Simulation summary

Ru at the In position (Ru<sub>In</sub>) in c-In<sub>2</sub>O<sub>3</sub> (charge +2, spin 3/2, on the In site with 6 O at a mean 2.18 Å, about S6 symmetry, nucleus: In with 6 O at 2.17 to 2.23 Å, 5.08 Å from the atom with the most spin, mean of 6 alike) was studied in hybrid DFT (HSE06) (remark: the isotropic part lacks core polarization), where its A(¹¹⁵In) principal value (smallest in magnitude) equals -1.44 MHz, its principal ¹¹⁵In hyperfine coupling constant of intermediate magnitude equals -1.69 MHz and its ¹¹⁵In HFC tensor principal value of greatest magnitude equals -1.81 MHz.
A Sn–vacancy defect pair (Sn<sub>Ga</sub>–V<sub>Zn</sub>) in InGaZnO<sub>4</sub> (P2/m, #10) (Ga and Zn ordered in rows, charge 0, spin 1/2, about C1 symmetry, nucleus: In with 6 O at 2.13 to 2.22 Å, 2.22 Å from the atom with the most spin, the higher in isotropic coupling's size of 2 such) was studied in hybrid DFT (HSE06) (remark: this charge is never the stable one; the isotropic part lacks core polarization), where its A(¹¹⁵In) principal value (smallest in magnitude) equals -177 MHz, its principal ¹¹⁵In hyperfine coupling constant of intermediate magnitude equals -181 MHz and its ¹¹⁵In HFC tensor principal value of greatest magnitude equals -183 MHz.